r²SCAN gives CoAl (Pm-3m, no. 221) ([110] compression with full transverse and shear relaxation) (remark: run without spin, though a magnetic state lies lower at the highest stress) a true compressive stress (at 12% compressive strain) of 33.3 GPa, a true compressive stress (at 13% compressive strain) of 32.9 GPa and a true compressive stress (at 14% compressive strain) of 31.3 GPa. RPBE gives ZnO (P63mc, no. 186) (wurtzite, uniaxial compression along [2-1-10], all other stress components relaxed) (remark: past the first instability in r2SCAN) a true compressive stress (at 14% compressive strain) of 20.1 GPa, a true compressive stress (at 16% compressive strain) of 24.3 GPa, a true compressive stress (at 18% compressive strain) of 29.2 GPa, a true compressive stress (at 20% compressive strain) of 35.1 GPa, a true compressive stress (at 22% compressive strain) of 42.3 GPa and a true compressive stress (at 24% compressive strain) of 50.7 GPa. RPBE gives CdTe (F-43m, no. 216) ([110] compression with full transverse and shear relaxation) a true compressive stress (at 0.8% compressive strain) of 0.29 GPa, a true compressive stress (at 2% compressive strain) of 0.73 GPa, a true compressive stress (at 4% compressive strain) of 1.52 GPa, a true compressive stress (at 6% compressive strain) of 2.34 GPa, a true compressive stress (at 8% compressive strain) of 3.20 GPa and a true compressive stress (at 10% compressive strain) of 4.11 GPa.